DFT results

O/graphene (single adatom); rev-vdW-DF2 (remark: not checked against measurements); adsorption energy referenced to the isolated gas-phase atom (negative if bound): -2.152 eV
freestanding (1̄01)-oriented monoclinic ZrO₂ (P21/c) thin film with a thickness of 8 cation layers, with 1 × (O added as a peroxide) on each face per 35 Å² cell; r2SCAN+rVV10 (remark: not checked against measurements); interplanar spacing of cation planes 7 and 8, indexed from the surface with the higher vacuum energy level: 1.819 Å
methyl-functionalized amorphous SiO₂ (model of SiOCH) with 2.8 Si-CH₃/nm² and 1.4 OH/nm², triethylaluminium adsorbed, 1.45 nm² cell, gas at 10 Pa; transition-state theory on rev-vdW-DF2//r2SCAN+rVV10 (remark: not checked against measurements; one patch of a glass that a learned potential made; the slab may have a lower form); log10 of the equilibrium fractional coverage of the molecular (non-dissociated) precursor state at 250 °C, ignoring its reactions: -6.6
PZT 50/50 in R3m, rhombohedral, Sn_{Pb} center, on the 3a site with 9 O neighbours at a mean 2.77 Å; HSE06 hybrid DFT; nearest-neighbour Sn–O distance, charge state +2: 2.03 Å; off-centre displacement of the Sn atom at charge +2: 0.53 Å; nearest-neighbour Sn–O distance, charge state 0: 2.20 Å; off-centre displacement of the Sn atom at charge 0: 0.23 Å